The neutral Ca vacancy in tetragonal CaLaPd5As2 (P4/mmm, tetragonal) (36-atom simulation cell) was studied in DFT-HSE06, where its average DOS within approximately ±0.4 eV of the Fermi level equals 0.299 states/eV per atom.
Within r2SCAN+SOC, the neutral Sc vacancy in orthorhombic YSc2Cu (Cmcm, orthorhombic) (32-atom simulation cell) is found to have an average DOS within approximately ±0.4 eV of the Fermi level of 1.070 states/eV per atom.
Neutral interstitial Si in cubic U4Re7Si6 (Im-3m, cubic) (34-atom simulation cell) was studied in DFT-r2SCAN, where its average DOS within approximately ±0.4 eV of the Fermi level equals 0.812 states/eV per atom.
monoclinic Ti4CoPt3Si4 (Pm, monoclinic) was studied in DFT-HSE06, where its average DOS within approximately ±0.4 eV of the Fermi level equals 0.336 states/eV per atom.
Within DFT-HSE06, Pb substituting for Sb in Sr4SbTe3 (Pm-3m) (1 in 4) is found to have an average DOS within approximately ±0.4 eV of the Fermi level of 0.369 states/eV per atom.
AlFe26 (Fm-3m) was studied in TM, where its average DOS within approximately ±0.4 eV of the Fermi level equals 1.048 states/eV per atom, its electron spin polarization in an energy window around E_F equals -60.91 % and its maximum spin magnetic moment on a single atom equals 2.638 Bohr magnetons.
Within DFT-HSE06, Ge substituting for Sb (site 2 of 3) in Al2AsSb (Cm) (1 in 8) is found to have an average DOS within approximately ±0.4 eV of the Fermi level of 0.259 states/eV per atom.
A Sb atom occupying a Zr lattice site (next to 6 S) in trigonal Zr3S3Se2Te (P3m1, trigonal) (1-in-12 replacement) was studied in HSE06+D3(BJ), where its average DOS within approximately ±0.4 eV of the Fermi level equals 0.105 states/eV per atom.